DFT results

Mg2Pd3Sb (P-3m1, trigonal), neutral antisite palladium on the magnesium sublattice (site 1 of 3), 36-site supercell
functional: LAK
DOS near EF (about ±0.4 eV): 0.354 states/eV per atom

Ta7NbC4 (P3m1), B substituting for C (site 4 of 4), 8.33% B
functional: r2SCAN
lattice parameter along the a axis: 3.117 Å
lattice parameter c: 19.83 Å
doped-site bond distance d_avg, averaged over the 6 nearest neighbours: 2.220 Å
relative change in mean atomic volume: 0.472 %

Mg2ScZn(100) slab (I4/mmm, tetragonal), film thickness 4.5 Å
functional: PBEsol
DOS near EF (about ±0.2 eV): 0.643 states/eV per atom

AgCdAlTe3 (Cm), Sn substituting for Al, 1 in 6
functional: r2SCAN+rVV10
substitution energy: 1.42 eV

MgCuP (P63mc), (11-20) surface, 9.9 Å film
functional: HSE12s
remark: doubtful: the cells may differ in a second way, such as a distortion that only some of them made, so their differences needn't come from the stated change
E_vac − E_VBM: 4.29 eV

uranium dodecaboride (UB12) (Fm-3m, cubic), (001) face, film thickness 3.7 Å
functional: r2SCAN
avg. NN distance rNN: 1.706 Å
slab thickness between the outermost nuclei: 2.049 Å
shortest interatomic distance: 1.534 Å

PdTl2Cl6 (Fm-3m, cubic)
functional: optB88-vdW
average volume per atom: 26.1 Å3/atom

WNi3Ga2 (P4/mmm, tetragonal)
functional: r2SCAN
average volume per atom: 12.3 Å3/atom

WPtNi(110) slab (I4mm, tetragonal), film thickness 5.8 Å
functional: PBEsol
WF: 5.03 eV

Ni2HfGe2(100) slab (P4/nmm, tetragonal), film thickness 7.5 Å
functional: PBEsol
surface energy γ: 1.77 J/m²

MgPb3S3Se (Cm), (010) surface, 4.1 Å film
functional: HSE06
theoretical band gap: 2.82 eV

zinc-blende ZnO, nickel-on-zinc substitution, site fraction 1/27
functional: HSE06
remark: doubtful: it includes the strain energy of another functional's geometry
substitution energy: 1.16 eV

TaNbMo2 (P4/mmm, tetragonal), tungsten-on-tantalum substitution, site fraction 1/8
functional: r2SCAN
DOS near EF (about ±0.4 eV): 0.637 states/eV per atom

Mo3Al8 (C2/m), Ga substituting for Al (site 4 of 4), 1 in 24
functional: SOGGA11
remark: doubtful: the average over energy may be far from the value at the Fermi level itself, and can even change the other way
DOS near EF (about ±0.4 eV): 0.190 states/eV per atom

Mg6CoNiAu4 (I4/mmm, tetragonal)
functional: PBEsol
remark: doubtful: it relaxed to a cell whose proportions differ from the given one's by over 8%
net magnetization: 0.05 μB/atom

Cu2Ga4P2Se3S (C2, monoclinic)
functional: r2SCAN
average volume per atom: 20.7 Å3/atom